DFT results

Q: What does ωB97M-V/SMD//B3LYP-D4 give for the aqueous-phase water attack that cleaves the Si-C bond of a low-k carbon-doped oxide model (the Si(OH)2F-CH3 cluster) (3 additional explicit water molecules, pure water, associative pathway, not the lowest one found) (remark: this method missed its lab check)?
A: The Gibbs free energy barrier at 25 °C (largest rise from the reactants or any preceding minimum) is 186.7 kJ mol⁻¹.

Q: What does ωB97M-V/C-PCM//B3LYP-D4 give for the aqueous cleavage of the Si-N bond of Si(SiH3)(NH2)2-NHSiH3 (a cluster model of silicon-rich nitride) by HF2⁻ (associative pathway, 3 additional explicit waters, etchant concentration 1 mol/L) (remark: this method missed its lab check; probably overstates the barrier, as another protonated group would leave first; ωB97M-V's Si-N barriers are far below those from measured etch rates)?
A: The Gibbs free energy barrier at 25 °C (largest rise from the reactants or any preceding minimum) is 59.9 kJ mol⁻¹ and the log10 of the Eyring rate constant per bond (s⁻¹) at 25 °C and 1 M etchant is 2.3.